DFT results

Crystal & System & Method & Remark & Built-in voltage V$_{bi}$ (top minus bottom electron barrier, D = 0) [V] \\
\hline
a shorted capacitor of polar (Pca21) ZrO2 (001) between W(110) electrodes & 8 cation planes thick, bcc W strained to fit the film, abrupt single-domain model, polarization counted from cubic fluorite, with 1/2 O removed and 1/2 F added for each outermost cation at its top interface & PBEsol on r2SCAN+rVV10 geometries & not checked against measurements; such voltages were far off in lab checks, mostly with the wrong sign & -0.25 \\
a shorted capacitor of polar (Pca21) Hf0.5Zr0.5O2 (111) between Pt(111) electrodes & 6 cation planes thick, ordered alloy, fcc Pt strained to fit the film, abrupt single-domain model, polarization counted from cubic fluorite, with 1/2 O removed for each outermost cation at its top interface & RPBE on r2SCAN+rVV10 geometries & not checked against measurements; an electrode reconstructed; such voltages were far off in lab checks, mostly with the wrong sign & -0.21 \\
a shorted capacitor of polar (Pca21) Hf0.5Zr0.5O2 (001) between Mo(110) electrodes & 8 cation planes thick, ordered alloy, bcc Mo strained to fit the film, abrupt single-domain model, polarization counted from cubic fluorite, with Ta in place of all the outermost cations and 1/2 O added for each outermost cation at its top interface & LDA on r2SCAN+rVV10 geometries & not checked against measurements; such voltages were far off in lab checks, mostly with the wrong sign & 0.26 \\
shorted capacitor of polar (Pca21) Hf0.5Zr0.5O2 (001) on Ti-ended TiN(111) and under Ir(111) & 8 cation planes thick, ordered alloy, rock-salt TiN and fcc Ir strained to fit the film, abrupt single-domain model, polarization counted from cubic fluorite & TASK on r2SCAN+rVV10 geometries & not checked against measurements; the top electrode is strained by up to 6.9%; such voltages were far off in lab checks, mostly with the wrong sign & 1.86 \\